DFT results

Formula  Case  Theory  Remark  Result
gas-phase oxidative addition Rh(hfac)(CO) + H2O -> RhH(hfac)(OH)(CO) (hfac = hexafluoroacetylacetonate)  hfac: hexafluoroacetylacetonate  PW6B95-D3(BJ)//ωB97X-D3(BJ)  the same calculation in ωB97M-V missed its lab check on transition metals' reaction enthalpies; a species has a lower, rearranged form  reaction enthalpy at 298 K -15.2 kJ/mol
TaCl5(a) → TaCl4(a) + Cl(a) on Al-terminated Al3Ta(110) predosed to a coverage of 4.3 I atoms/nm²  cell cross-section 1.4 nm^2  r2SCAN+rVV10//rev-vdW-DF2  the same calculation in rev-vdW-DF2 missed its lab check on clean surfaces' barriers; the layer rearranges into a higher form than its reference, and a lower one may exist; an adsorbed state may be short-lived  reverse activation barrier from the separately adsorbed products 0.92 eV
BN in the cubic F-43m structure with 6.25% of the B atoms replaced by Zn (5.3×10²¹ cm⁻³)  without spin-orbit coupling, periodic arrangement of neutral dopant atoms, undoped bulk r2SCAN cell dimensions  TASK on r2SCAN geometries  not checked against measurements; its carriers are neither clearly free nor bound; the valence band edge is ill-defined  calculated mean energy of the impurity band in the gap (above the valence band edge) 0.13 eV; calculated bottom of the impurity band in the gap (above the valence band edge) -0.24 eV; calculated top of the impurity band in the gap (above the valence band edge) 0.52 eV; filling of the impurity band in the gap 60 %; share on Zn of the impurity band in the gap 18 %; share on Zn's neighbors of the impurity band in the gap 41 %
pristine (001) facet of m-ZrO2  Si atom (in C3H9Si; bonded to 3 C, and to O of the surface) of reacted SiMe3Cl (split into C3H9Si (on O) and Cl (on Zr)), surface concentration Γ = 0.93 nm⁻²  HSE06 ΔSCF on r2SCAN+rVV10 geometries  its lab check passed, but had no case like this; the surface is metastable, as it has a lower form; other products may be lower  core-level Si 2p3/2 binding energy (from the vacuum level of the adsorbate-free surface, calibrated to one measured line) 106.06 eV
stibnite Sb2S3  H(i) center  r2SCAN+rVV10 with HSE06 band edges  a lower state may be missing  highest stable charge 1 e; lowest stable charge -1 e
transition state of the gas-phase reaction MoH2Cp2 + Si(NH2)4 → MoH2(NH2)Cp + Si(NH2)3(cyclo[CHCHCHCHCH])  singlet path; second reactant: a molecular model of an amino group; surface modeled: silicon nitride  ωB97X-D3(BJ)  another of the model's groups binds in the highest saddle, which may lie too low  Mo-C distance (breaking bond) 2.71 Å; Mo-C Mayer bond order (breaking bond) 0.20; Si-N distance (breaking bond) 1.91 Å; Si-N Mayer bond order (breaking bond) 0.82; Mo-N distance (forming bond) 2.20 Å; Mo-N Mayer bond order (forming bond) 0.52
AlH(CH3) on the Al/Ni-terminated NiAl(110) surface at an initial Ni adatom coverage of 22.4 nm⁻²  cell cross-section 0.94 nm^2  rev-vdW-DF2  an adsorbed state may be short-lived  shortest bond from adsorbate Al to surface Ni 2.45 Å; shortest bond from adsorbate H to surface Ni 1.53 Å; Al-C bond length within the adsorbate 1.95 Å; C-H bond length within the adsorbate 1.10 Å; Al-H bond length within the adsorbate 1.88 Å
3-atom Mo cluster on TiN(111) capped by 1 ML NH occupying the N sites of the following layer  most stable isomer lying flat on the surface  r2SCAN+rVV10  an idealized termination  net Hirshfeld spin moment on the cluster 1.5 μB